β-SrHN was studied in DFT-PBEsol, where its formation energy from the elements equals -0.8 eV per atom. Hg2MgSeTe2 (Cm) was studied in PET-OMat-S (machine-learned potential), where its formation energy from the elements equals -0.4 eV per atom. CoAg7 (Fmmm) was studied in DFT-r2SCAN, where its formation energy from the elements equals 0.1 eV per atom. Within MACE-MPA-0 (machine-learned potential), ZrCoNiZn (F-43m) is found to have a formation energy from the elements of -0.3 eV per atom. CsSrCO3F (P-6m2) was studied in SCAN+rVV10, where its formation energy from the elements equals -2.7 eV per atom. Pb3S2Se (Immm) was studied in DFT-PBEsol, where its formation energy from the elements equals -0.5 eV per atom. Within DFT-HSE06, Ru2ZnAl3 (Cmmm) is found to have a formation energy from the elements of -0.7 eV per atom. ZrTi2InC (P4/mmm) was studied in DFT-PBEsol, where its formation energy from the elements equals -0.6 eV per atom. BeZn3S4 (R3m) was studied in PET-OMat-S (machine-learned potential), where its formation energy from the elements equals -0.8 eV per atom. Within rMS-RPBEl, GaAl3PAs3 (Cm) is found to have a formation energy from the elements of -0.5 eV per atom. Ga3AlBSb5 (Imm2) was studied in DFT-PBEsol, where its formation energy from the elements equals 0.1 eV per atom. Zn2PtAg (Pmmm) was studied in DFT-PBEsol, where its formation energy from the elements equals -0.3 eV per atom. Ni2Si3 (P6_3/mmc) was studied in DFT-PBEsol, where its formation energy from the elements equals -0.5 eV per atom. Within DFT-PBEsol, TlLaSTe (R3m) is found to have a formation energy from the elements of -1.3 eV per atom. Within optPBE-vdW, Cu3YAl2O6 (C2/m) is found to have a formation energy from the elements of -2.3 eV per atom. Within DFT-PBEsol, AgTlSnCl6 (P312) is found to have a formation energy from the elements of -0.9 eV per atom. Within DFT-HSE06, Ca5Mg3Si4 (P-43m) is found to have a formation energy from the elements of -0.4 eV per atom. MgAg2TiS4 (I-4) was studied in OFR2, where its formation energy from the elements equals -0.9 eV per atom. Ta3MoCo2 (Fmm2) was studied in DFT-HSE06, where its formation energy from the elements equals 0.0 eV per atom. AgAl2O3Cl (Cm) was studied in DFT-HSE06, where its formation energy from the elements equals -2.2 eV per atom. Na2ScO6Cl (R-3) was studied in DFT (LDA), where its formation energy from the elements equals -1.4 eV per atom. Within OFR2, BaAu3Si (Pm-3m) is found to have a formation energy from the elements of -0.5 eV per atom. Within DFT (LDA), InGa2AlSb4 (R3m) is found to have a formation energy from the elements of -0.1 eV per atom. Within rVV10, Pd6FeCoAg4 (I4/mmm) (remark: not the ground state; doubtful: it includes the strain energy of another functional's geometry) is found to have a formation energy from the elements of 0.0 eV per atom. Ni4SnSiO8 (F-43m) was studied in r2SCAN+rVV10, where its formation energy from the elements equals -1.7 eV per atom. NaGaSnO4 (I-4) was studied in DFT-HSE06 (remark: doubtful: it includes the strain energy of another functional's geometry), where its formation energy from the elements equals -1.7 eV per atom. Cd2Hg4SeS5 (Cm) was studied in DFT-r2SCAN, where its formation energy from the elements equals -0.4 eV per atom. Cu2BeSiS3Se (Cm) was studied in PET-MAD-S 1.6+D3(BJ) (machine-learned potential), where its formation energy from the elements equals -0.7 eV per atom. Ag4Se3S (Pm) was studied in DFT-PBEsol, where its formation energy from the elements equals 0.0 eV per atom. TiAu2 (I4/mmm) was studied in DFT-r2SCAN, where its formation energy from the elements equals -0.5 eV per atom. Au2Cu3 (I4/mmm) was studied in OFR2, where its formation energy from the elements equals 0.0 eV per atom. Within optB86b-vdW, Pb4SSe2Te (Pmm2) is found to have a formation energy from the elements of -0.5 eV per atom.